Crystal & Symmetry & System & Functional & Remark & Result \\
\hline
(0001)-oriented hexagonal cobalt surface & P6/mmm & 5.6 Å film & HISS & doubtful: the cells may be in different spin or electronic states, so their differences needn't come from the stated change & density of states N(E) averaged over approximately EF ± 0.2 eV 0.135 states/eV per atom; spin polarization ratio near the Fermi energy 57.73 %; maximum site-projected spin moment 2.121 μB \\
tetragonal Au4FeMnZn2 & P4/mmm & - & DFT-PBEsol & - & ρ_calc 14.11 g/cm^3; mean nearest-neighbor separation 2.693 Å; average distance from Mn to its 8 nearest neighbors 2.714 Å; average distance from Fe to its 8 nearest neighbors 2.686 Å \\
(10-10)-oriented hexagonal MgPtSn surface & P-62m & 17.2 Å film & hybrid DFT (HSE06) & doubtful: it includes the strain energy of another functional's geometry & γ_surf 1.20 J/m² \\
Ag2CdSnSe4 & Pm & In substituting for Cd, 1 in 4 & r²SCAN+D3(BJ) & doubtful: it includes the strain energy of another functional's geometry & substitution energy -0.44 eV \\
(0 1 0)-oriented monoclinic Mg2S3TeZn2 surface & Cm & 4.0 Å film & hybrid DFT (HSE06) & - & electron affinity χ 2.80 eV \\
2H-barium nickelate & - & - & DD-r²SCANH & - & computed maximum bandgap in the neighbourhood of the Fermi energy 3.586 eV; computed occupied-unoccupied gap 3.586 eV \\
tetragonal CrGe2Ti2 & P4/mbm & zirconium incorporated on the titanium sublattice, 1 in 12 & DFT-PBEsol & - & substitution energy -0.06 eV \\
orthorhombic Cu2S2SiTe2Zn & Fmm2 & chlorine incorporated on the sulfur sublattice, 1 in 8 & r²SCAN+D4 & - & computed maximum bandgap in the neighbourhood of the Fermi energy 0.250 eV; computed occupied-unoccupied gap 0.250 eV \\
(0 1 0)-oriented orthorhombic IrSiY surface & Pnma & 4.2 Å film & TASK & - & density of states N(E) averaged over approximately EF ± 0.2 eV 0.494 states/eV per atom \\
CoRh3As4S4 & R3 & - & PBEsol+DMFT & - & largest screened d-shell local moment in the paramagnetic phase 0.030 μB; instantaneous d-shell moment (maximum over sites) 1.322 μB \\
MoNiB2 & Pnma & (001) surface, 13.4 Å film & DFT (r2SCAN) & - & density of states N(E) averaged over approximately EF ± 0.2 eV 0.296 states/eV per atom \\
monoclinic C4HfMoTi2 & C2/m & - & DFT (r2SCAN) & - & density of states N(E) averaged over approximately EF ± 0.2 eV 0.317 states/eV per atom \\
orthorhombic PtTa & Pmma & neutral platinum antisite on the tantalum site (site 1 of 2), 24-atom cell & r²SCAN+SOC & - & density of states N(E) averaged over approximately EF ± 0.4 eV 0.584 states/eV per atom \\
TiMoAl4 & I-4m2 & neutral Mo vacancy, 48-atom cell & hybrid DFT (HSE06) & - & density of states N(E) averaged over approximately EF ± 0.4 eV 0.393 states/eV per atom \\
(0 0 1)-oriented cubic CaPRh surface & P213 & 12.3 Å film & hybrid DFT (HSE06) & doubtful: it includes the strain energy of another functional's geometry & γ_surf 1.36 J/m² \\
(0 1 0)-oriented alpha-hafnium diantimonide surface & - & 18.7 Å film & hybrid DFT (HSE06) & - & density of states N(E) averaged over approximately EF ± 0.2 eV 0.397 states/eV per atom \\
tetragonal AlIn2Zr3 & P4/mmm & tin incorporated on the aluminum sublattice, 1 in 4 & r²SCAN+SOC & doubtful: it includes the strain energy of another functional's geometry & substitution energy 0.02 eV \\
MoPd2 & R-3m & (0001) surface, 13.5 Å film & DFT (r2SCAN) & - & γ_surf 1.19 J/m² \\
monoclinic AlGa4N3P2 & C2 & - & DFT-PBEsol & - & speed of sound (longitudinal, polycrystalline) 6.974 km/s; transverse sound velocity vt of the polycrystalline aggregate 3.946 km/s; Debye temperature from elastic constants 538.8 K \\
(10-10)-oriented trigonal Fe5Sn surface & P-3m1 & 7.1 Å film & DFT-PBEsol & - & γ_surf 2.35 J/m² \\
TaMn4Rh & F-43m & Ti substituting for Mn, 1 in 16 & HISS & doubtful: the cell isn't fully relaxed & density of states N(E) averaged over approximately EF ± 0.4 eV 0.491 states/eV per atom \\
(11-20)-oriented rhombohedral F6RhSr surface & R-3m & 3.6 Å film & hybrid DFT (HSE06) & - & net magnetization 0.12 μ_B/atom \\
(11-20)-oriented hexagonal BrCaHS surface & P63mc & 6.5 Å film & DFT (r2SCAN) & - & γ_surf 0.38 J/m² \\
(1 1 0)-oriented cubic barium calcium tungstate surface & - & 11.8 Å film & hybrid DFT (HSE06) & - & mean nearest-neighbor separation 2.112 Å; distance between the top and bottom atomic planes of the slab 11.22 Å; min. internuclear distance 1.792 Å \\
(1 0 0)-oriented tetragonal HfO4W surface & P4/nmm & 3.5 Å film & DFT (r2SCAN) & - & mean nearest-neighbor separation 1.978 Å; distance between the top and bottom atomic planes of the slab 2.406 Å; min. internuclear distance 1.953 Å \\
rhombohedral sodium hexachloropalladate(IV) & R-3 & nanosheet, 4 layers & HSE06+D3 & doubtful: the cell may not be fully relaxed & computed minimum direct band gap 2.983 eV \\
trigonal Ba2Rh & P-3m1 & - & PET-OMAD-S (machine-learned potential) & - & formation energy from the elements -0.08 eV atom⁻¹ \\
SrCaSn6 & R-3m & - & DFT (r2SCAN) & - & V/N 28.7 Å³ per atom \\
tetragonal F6InKRb2 & - & lead incorporated on the indium sublattice, 1 in 4 & GW (G₀W₀@r²SCAN) & doubtful & computed maximum bandgap in the neighbourhood of the Fermi energy 3.559 eV \\
(11-20)-oriented rhombohedral CoFeNiPt surface & R3m & 6.5 Å film & EAM (force field) & - & γ_surf 2.39 J/m² \\
rhombohedral CP3S4Y8 & R-3m & neutral yttrium vacancy (next to 3 P and 3 S), 32-atom cell & DFT (r2SCAN) & - & avg. 1NN radial relaxation around the defect (+ outward, − inward) 0.019 Å; largest atomic shift in the host crystal 0.057 Å \\
Ca2CuO3 & Immm & Cd substituting for Ca, 1 in 10 & hybrid DFT (HSE06) & - & substitution energy 4.23 eV \\